[HSE] Sn3Si4 (#166) (remark: doubtful: it includes the strain energy of another functional's geometry): formation energy = 0.2 eV/atom
[BEEF-vdW] Cd3BiI3 (#6) (remark: doubtful: the gap is so narrow that the bands may be crossed or inverted): calculated VBM–CBM gap = 0.1 eV